DFT results

compound, space group, case, method, result
Ba2Si3O8, No. 4, -0.75% (001) biaxial strain, r2SCAN+D3(BJ)-ATM, electron effective mass m* 0.47 m_e
MgHf3Ir2NiIn2, No. 38, -, mBEEF, density of electronic states g(E) within roughly 0.2 eV on either side of the Fermi level 0.558 states/eV per atom